Computed values

1. beta-Si3N4, H_i-C_Si associate, q = -1: r2SCAN (remark: such values missed their lab check) N 1s XPS binding energy shift from the pristine host (initial-state approximation, one atom 4.3 Å away from the defect center) -0.74 eV, mean initial-state N 1s binding energy shift of 2 atoms at 5.2 Å from the defect centre, relative to the pristine crystal -0.77 eV, N 1s XPS binding energy shift from the pristine host (initial-state approximation, one atom 5.5 Å away from the defect center) -0.89 eV
2. wurtzite AlN (P6_3mc), V_N-Mg_Al associate, q = 0: r2SCAN (remark: such values missed their lab check) nitrogen 1s initial-state chemical shift in binding energy, referenced to the perfect lattice and averaged over the 2 atoms in the lower-valued of 2 distinct sets lying 2.5 Å from the centre of the defect -0.66 eV, N 1s BE(defective) − BE(pristine), initial state only, single atom, higher-valued of 2 kinds of site at 2.5 Å from the defect centre -0.53 eV, N 1s XPS binding energy shift from the pristine host (initial-state approximation, one atom 2.9 Å away from the defect center) 0.28 eV, mean initial-state N 1s binding energy shift of 2 atoms at 3.2 Å from the defect centre, relative to the pristine crystal 0.21 eV, mean initial-state N 1s binding energy shift of 2 atoms at 3.7 Å from the defect centre, relative to the pristine crystal 0.27 eV